Calculated properties

Task: estimate the GGA-PBEsol result for Tl6Cd2BiSb [Pm].
Answer: Bi–neighbour distance averaged over the 12 closest atoms 3.442 Å and Sb–neighbour distance averaged over the 12 closest atoms 3.431 Å